Calculated properties

PBEsol on HSE06 geometries predicts that a Sc–F defect pair (Sc_Si–F_C) in 4H-silicon carbide (4H polytype, charge +1, spin 1/2, on the hexagonal site of C and the quasi-cubic site of Si, about Cs symmetry, nucleus: C with 4 Si at 1.87 to 1.89 Å, 4.57 Å from the atom with the most spin) has an isotropic ¹³C hyperfine coupling a of 14.1 MHz, an axial ¹³C hyperfine coupling b (A∥ = a + 2b) of 1.97 MHz and a net spin on the atom (in its Voronoi cell) of 0.020 electrons.